EV93 gives the (0 0 1) surface of Ta-Rh compound TaRh₂ in I4₁/amd, No. 141 (12.0 Å thin film) a DOS within ~0.2 eV of EF of 0.561 states/eV per atom.